HSE06 gives Ir replacing Ga ($\mathrm{Ir_{Ga}}$) in zinc-blende gallium antimonide (remark: an unsure finite-size correction) a 0–0 transition energy for hole capture starting from charge state -1 of 0.57 eV, a structural relaxation energy after a defect of charge -1 captures a hole of 0.13 eV, an average phonon energy for hole capture in charge state -1 of 18 meV, a lower-bound Huang-Rhys factor for capture of a hole by the defect with charge -1 of 7.1, a classical hole capture barrier from the configuration coordinate diagram (initial charge -1) of 0.38 eV and a luminescence band maximum for radiative capture of a hole by the defect with charge -1 of 0.44 eV.
PBE0-D3(BJ) on r2SCAN+rVV10 geometries gives the reaction Se-Se + H2 → Se-H + H-Se of one molecule with one Se-Se bond in a-As$_2$Se$_3$ (representative 2.36 Å Se–Se bond, attacked Se with 1 Se + 1 As neighbours, leaving Se with 1 Se + 1 As at 108° to the bond) (remark: the same calculation in r2SCAN+rVV10 missed its lab check on reaction energies; a learned potential made the glass) a reaction energy ΔE referenced to the isolated molecule and the bare glass, negative if favorable of -0.04 eV.
LC-ωPBE-D3(BJ)/SMD//B3LYP-D4 predicts that HF$_2$⁻-induced splitting of SnF$_3$-OSn(OH)$_3$ (SnO$_2$ model cluster) at its Sn–O bond under aqueous conditions (with 3 extra explicit water molecules and 1 M etchant, route where the new group first attaches to the metal) (remark: this method missed its lab check; the metal has fewer neighbors than in many solids, so may react far more easily than its film; the metal may hold too few waters; ωB97M-V's barriers on metals are below measured ones; forms with a further bridge, which can be much lower, were left out) has a Gibbs free energy of activation ΔG‡ at 25 °C for the greatest climb from the reactants or any previously reached minimum of 86.3 kJ mol⁻¹ and a log10 of the per-bond transition state theory rate in s⁻¹ at 25 °C in 1 M etchant of -2.3.
optB88-vdW on rev-vdW-DF2 geometries predicts that an ordered monolayer of the thiol C11H25NS (R-SH → RS* + ½ H2, R = 11-aminoundecyl) on unmodified platinum (111) (molecules packed at 5 per nm², 1 to a cell) (remark: not checked against measurements) has a monolayer formation energy per molecule from the uncoated substrate and the vapor (negative values favorable) of -2.69 eV.
r2SCAN molecular dynamics gives the recoil ejection of H2S from the surface of zinc-blende ZnS(110), with one H2S for each top Zn, a third of them split into SH and H (entire H$_2$S fragment knocked perpendicularly away from the surface, initially held by 1 S–Zn bond with its S atom 0.76 Å lower than the highest atom, lateral cell area 1.22 nm², 0 K) (remark: not checked against measurements; the threshold for a recoil of one of its atoms alone could be quite different) a recoil energy threshold of 0.829 eV and a threshold recoil energy / frozen-atom removal energy of 0.88.
RPBE predicts that O migration along the fcc Ag Σ11 (113)[1$\bar{1}$0] symmetric tilt GB (remark: the same calculation in r2SCAN missed its lab check) has an E$_m$(O_i) along [1$\bar{1}$0] of 0.58 eV and an E$_m$(O_i) along [33$\bar{2}$] of 0.60 eV.
harmonic transition-state theory on RPBE//rev-vdW-DF2 gives the reaction SiH3N(CH3)2* → N(CH3)2* + SiH3* on Ni/Si-terminated NiSi(111) precovered with 2.6 PF3 per nm² (1.16 nm² cell) (remark: the layer rearranges into a higher form than its reference, and a lower one may exist; an adsorbed state may be short-lived; the saddle has no imaginary mode on a rigid slab; may be too fast, as any rise to the separated fragments isn't counted; the reactant is unbound in this method, so this means little) a log10 of the rate constant of the forward reaction in s⁻¹ at 200 °C of 12.4, a log10 of the rate constant of the forward reaction in s⁻¹ at 300 °C of 12.6 and a log10 of the rate constant of the forward reaction in s⁻¹ at 400 °C of 12.6.
optB88-vdW//rev-vdW-DF2 gives Al(CH3)2Cl adsorbed on Al/Ni-terminated NiAl(110) precovered with 2.4 dmap per nm² (1.64 nm² cell, dmap: 1-dimethylamino-2-propoxide) (remark: the same calculation in rev-vdW-DF2 missed its lab check on clean surfaces; the layer has a lower arrangement that the search missed) an adsorption energy (negative values indicate binding) of -0.79 eV.
r2SCAN predicts that Ag_i in amorphous HfSiO$_4$ (charge q = +1, E$_F$ − E$_{VBM}$ = E$_g$/2, mean of the per-cell minimum-energy sites) (remark: not checked against measurements; a learned potential made the glass) has an insertion energy relative to bulk Ag of 0.65 eV and a solution energy with a gas-phase Ag atom as reference of -2.22 eV.
HSE06 gives the Ga-La pair ($\mathrm{Ga_{Hf}}$–$\mathrm{La_{Zr}}$) in HZO (HfZrO$_4$) in Pc, #7 (ferroelectric orthorhombic phase with alternating (001) planes of Hf and Zr, q = -1, S = 1/2, near-C1 symmetry) (remark: this charge is never the stable one) a total gallium spin population of -0.01 electrons, a total hafnium spin population of 0.00 electrons, a total lanthanum spin population of 0.02 electrons, a total oxygen spin population of 1.02 electrons and a total zirconium spin population of -0.03 electrons.
r2SCAN+rVV10//rev-vdW-DF2 predicts that the dissociation of adsorbed (CH$_3$)$_3$CNH$_2$ into adsorbed CH$_3$C(CH$_2$)(CH$_3$)NH$_2$ and H on I-precovered Mo(110) (5.3 I atoms per nm²) (in-plane cell area 1.12 nm²) (remark: the same calculation in rev-vdW-DF2 missed its lab check on clean surfaces' barriers) has an activation energy from the adsorbed reactant of 0.96 eV and a ΔE$_{TS}$ relative to the clean surface (gas-phase reference for both) of 0.90 eV.
PBEsol predicts that the band of the bend of OH bonded to Hf and Si (mixed with the Si-O stretch of O bonded to Hf and Si; 2 modes per cell) at the reacting site after the step O-HfI3* + NH3 → O-HfI2(NH2)* + HI (earlier: HfI4 binds at O-H and loses I as HI) on OH-terminated α-cristobalite SiO$_2$(101) with 4.9 single Si-OH groups per nm² (in-plane cell area of 1.6 nm²) (remark: not checked against measurements; another conformer than in r2SCAN+rVV10; the product may have lower forms; rough, from few k-points) has an in-plane infrared intensity I$_x$ + I$_y$ per cell of 420 km/mol.
r2SCAN gives Mo on W's site next to interstitial H in 2H-WS2 in P63/mmc (2H polytype, at the measured lattice, charge -1, Cs symmetry, local vibrational mode: the 2nd highest of 4, a bend or wag of H across its bond to S) a KE(defect H)/KE(mode) of 0.98, a normalized kinetic energy distribution (KED) weight in the mode for a neighboring S atom 1.45 Å away from the defect's H of 0.02 and an inclination to the c axis of the motion of the hydrogen atom in the defect of 37 degrees.
r2SCAN-D4/SMD//B3LYP-D4 predicts that the aqueous cleavage of the Si-H bond of Si(OSiH3)3-H (a cluster model of silicon's native oxide) by water (helped by ethylenediamine) (3 additional explicit water molecules, 1 M etchant, associative mechanism) (remark: this method missed its lab check; the change with temperature is unreliable) has a log10 of the per-bond transition state theory rate in s⁻¹ at 80 °C in 1 M etchant of 3.3.
HSE06 gives S replacing P ($\mathrm{S_{P}}$) in zinc-blende gallium(III) phosphide in F$\bar{4}$3m, #216 (lowest-energy configuration for each charge state) (remark: not checked against measurements) a change in defect formation energy at -1.5% volumetric strain under hydrostatic deformation, charge state +1, Fermi level at the VBM of 17 meV, a change in defect formation energy at +1.5% volumetric strain under hydrostatic deformation, charge state +1, Fermi level at the VBM of -17 meV, a formation energy at -2% (001) biaxial strain relative to the unstrained crystal, charge state +1, Fermi level at the valence band maximum of 101 meV, a formation energy at +2% (001) biaxial strain relative to the unstrained crystal, charge state +1, Fermi level at the valence band maximum of 106 meV, a change in defect formation energy at -1% strain under uniaxial stress along [110], charge state +1, Fermi level at the VBM of 66 meV and a change in defect formation energy at +1% strain under uniaxial stress along [110], charge state +1, Fermi level at the VBM of 27 meV.
PBEsol predicts that diffusion of the pair of substitutional Ru and a vacancy on Rh sites along the Σ5 (310)[001] symmetric tilt grain boundary in CsCl-type RhAl (remark: not checked against measurements) has a point-defect segregation energy from bulk RhAl (negative if exothermic) of -0.18 eV.
harmonic transition-state theory on r2SCAN+rVV10//rev-vdW-DF2 predicts that the reaction AlH(CH3)2* → Al(CH3)2* + H* on Al-terminated γ-TiAl(110) precovered with 3.7 CH3CH(CH3)O per nm² (in-plane cell area 1.37 nm²) (remark: the same calculation in rev-vdW-DF2 missed its lab check on clean surfaces' barriers; the layer rearranges into a higher form than its reference, and a lower one may exist; the search may have missed a lower arrangement of the layer; the barrier may be far too high, as the top wasn't joined to the reactant; any barrier to entering the layer is left out; no saddle, as the path falls straight to the products; the slab's lower magnetic state isn't used; further bonds break past the saddle) has a log10 γ (reaction probability per gas-phase collision with the surface, no blocking by the layer, 300 °C) of 0.0.
r2SCAN+rVV10 predicts that the reaction O-In(acac)2* + H2O → O-In(OH)(acac)* + Hacac (co-reactant's ligand exchange; following O-H* + In(acac)3 → O-In(acac)2* + Hacac; the grafted In is bonded to one O and one OH of the surface) on hydroxylated wurtzite ZnO(0001), with 5.6 bridging OH per nm² (1.08 nm² cell) (remark: the polar slab has an unscreened field) has a ZPVE correction to the energy barrier, referenced to an intermediate of -0.05 eV, a ZPE(TS) − ZPE(separated reactants) of 0.09 eV, a ΔZPE_ads before reaction of 0.15 eV and a change in the reaction energy on including ZPE, for separated reactants going to separated products of 0.08 eV.
DD-PBE0 on r2SCAN geometries gives amorphous BN (sp²-bonded) containing one interstitial Ge atom (total cell charge 0, mean over cells of the lowest-energy site) (remark: not checked against measurements; the glass is a bond-switching model; the guest binds to a flaw of the glass in some cells; the glass settled further in some cells) a solution energy with a gas-phase Ge atom as reference of -4.08 eV.
ωB97M-V/C-PCM//B3LYP-D4 with no outer waters predicts that the formation of [Ce(C$_6$H$_4$NO$_2$)(H$_2$O)$_7$]²⁺ from [Ce(H$_2$O)$_8$]³⁺ and C$_6$H$_4$NO$_2$⁻ in aqueous solution with release of H$_2$O (ligand, in any protonation state: picolinate) (remark: the same calculation in ωB97M-V/SMD missed its lab check) has a decadic logarithm of the complexation constant at 25 °C of 17.7.
HSE06 ΔSCF on r2SCAN geometries predicts that Be on C's site next to O on C's site in C in Fd-3m (charge 0, atom: C with 3 C at 1.51 to 1.52 Å and 1 Be at 1.63 Å, 1.6 Å from the defect) (remark: such values missed their lab check; one k-point can split like atoms by about 0.3 eV) has a binding-energy shift of the C 1s photoemission peak from its position in the defect-free material of -2.61 eV.
rev-vdW-DF2 predicts that the reaction CH3C(C)C(C)CH3* → 2 CH3CC* on Ru/Si-terminated CsCl-type RuSi(110) precovered with 14.4 Si per nm² (0.97 nm² cell) (remark: this method missed its lab check on clean surfaces' barriers; the surface itself rearranges; the barrier may be too low, as DFT didn't follow the whole path) has an E$_a$ of the reverse step, with the products adsorbed apart as the reference of 2.15 eV and a ΔE$_{TS}$ relative to the clean surface (gas-phase reference for both) of 1.29 eV.
r2SCAN+rVV10 gives a surface O atom (bonded to H and 2 Ti; donating an H bond to N; level with the adsorbate-free surface's top heavy atom) beside the adsorbed product of the step NH3 → NH2* + H* (NH3 dissociates at a bond to H) on clean (110) face of TiO$_2$ in the rutile structure (at a coverage of 0.87/nm²) (remark: the product may have lower forms) a length of the O–H bond of 0.99 Å, a length of the O–Ti bond of 2.01 Å and a H-bond distance between its own H and the accepting N atom of 2.00 Å.
r2SCAN predicts that Y on Al's site next to interstitial N in wurtzite AlN in P63mc (charge +3, C1 symmetry, local vibrational mode: the 2nd highest of 2) (remark: the structure may be metastable in r2SCAN) has a harmonic vibrational frequency of 981 cm⁻¹ and a harmonic frequency ω with nitrogen-15 substituted for the defect's nitrogen-14 atom of 963 cm⁻¹.
HSE06 predicts that Be on Ga's site next to Mn on Ga's site in wurtzite GaN in P63mc (charge +1, spin 1, about Cs symmetry, nucleus: Be with 3 N at 1.73 Å, part of the defect, 3.43 Å from the atom with the most spin) has a smallest-magnitude principal ⁹Be hyperfine value of 0.03 MHz, a ⁹Be hyperfine eigenvalue with the intermediate magnitude of 0.04 MHz and a largest in absolute value of the three ⁹Be principal hyperfine couplings of -0.85 MHz.
PBEsol ΔSCF on HSE06 geometries gives an O atom (bonded to 1 H at 1.05 Å and 2 Si at 1.72 Å; bonded to the added H; 4.2 Å into the amorphous SiO2 from the interface) at interstitial H (charge +1; 4.8 Å into the amorphous SiO2 from the interface) in a stack of SiO$_2$/Si(001) (biaxial strain: 1.5%, compressive) (remark: atoms' shifts narrowly missed their lab check; one small model of the interface) a change in the same atom's O 1s binding energy on introducing the defect of 2.91 eV, an initial-state contribution to the O 1s core-level shift relative to the same atom without the defect of 2.92 eV and an O 1s ΔBE, final-state part (with defect minus without, same atom) of -0.01 eV.
r2SCAN+rVV10 predicts that Ta(NMe2)5 adsorbed on fluorinated β-Ga2O3(010), with 2.9 terminal F and 8.7 bridging F per nm² (coverage 0.73 per nm², intact) (remark: partly dissociated, with a bond stretched by over 18%; the surface is metastable, as it has a lower form; a bond of the surface opens) has an adsorbate net charge from Bader analysis of 0.56 e and an adsorbate-induced shift of the vacuum level of -1.98 eV.
DD-RSH-CAM predicts that Ir replacing Al ($\mathrm{Ir_{Al}}$) in zinc-blende aluminium phosphide has a zero-phonon line for electron capture in charge state +1 of 1.41 eV, a lattice relaxation energy for electron capture by the +1 charge state of 0.26 eV, a mean energy of the phonons coupled to electron capture by a center of charge +1 of 36 meV, a lower bound on the Huang–Rhys factor S for electron capture in charge state +1 of 7.3, a classical CC-diagram barrier to nonradiative electron trapping by a defect of charge +1 of 1.27 eV and a peak emission energy E$_{em}$ for electron capture at charge +1 (if radiative) of 1.15 eV.
HSE06 gives an O interstitial ($\mathrm{O_{i}}$) in m-zirconium dioxide (total spin moment of 1 μB in the -1 charge state and 0 μB in the -2 charge state) (remark: one charge is never the lowest (negative U); such barriers missed their lab check, and real ones can be far lower) an electron capture barrier E$_b$ (classical, CCD, initial charge state q = -1) of 0.22 eV and a Marcus activation energy for electron capture by the defect in charge state -1 of 0.33 eV.
r2SCAN+rVV10 gives a free-standing HfO$_2$ slab (parent phase: polar orthorhombic Pca21, orientation: (010), cation layers: 6) (polar axis: c, adsorbate: O as peroxide, atoms added per face per cell: 1, cell area: 26 Å²) (remark: not checked against measurements; the bare film is only metastable) a ΔE$_{rxn}$ for bare film + O$_2$ → surface peroxide, per O added (negative if exothermic) of 0.021 eV and a change in ionization potential relative to the bare film (from the bulk VBM, averaged over both surfaces) of -0.03 eV.
HSE06 predicts that diffusion of the O self-interstitial along the Σ13 (510)[001] symmetric tilt grain boundary in rock-salt MgO (charge state -2) (remark: the same calculation in r2SCAN missed its lab check; no finite-size charge correction) has a migration barrier E$_m$, [001] direction of 0.50 eV.
ωB97M-V/C-PCM//B3LYP-D4 predicts that oxidation of the Si-H bond of SiH$_2$(SiH$_3$)-H by H$_2$O$_2$ in HCl-containing aqueous solution, SiH$_2$(SiH$_3$)-H modelling Si (one-step oxidation by 1 molar preassociated etchant with 3 added explicit waters) (remark: this method missed its lab check; the change with temperature is unreliable; probably too high, as this functional overestimates saddles with a long O-O bond) has a log10(k$_{Eyring}$/s⁻¹) per bond at 80 °C with 1 mol/L pre-associated etchant of -9.6.